{"formula": "CuV2S4", "sg": "Fd-3m", "xc": "MS2", "enthalpy of formation [eV/atom]": -0.90}